First-principles data

Calculations on an O atom (bonded to 2 In and 1 Ga; 3.86 Å from the defect) at an O vacancy (charge +2; the missing O was bonded to 1 In, 1 Ga and 2 Zn; nearest metals Zn at 2.2 Å, Zn at 2.4 Å, In at 2.4 Å, Ga at 3.0 Å and In at 3.6 Å) in InGaZnO4 with an amorphous structure with HSE06 on r2SCAN geometries (remark: such values missed their lab check; a learned potential made the glass; includes a lasting rearrangement of the glass) yield a quadrupole coupling C_Q of ¹⁷O of 5.08 MHz.